DFT results

[r²SCAN] Ag3 Se3 Y1 (P-31m, No. 162): average volume per atom = 23.7 Å³/atom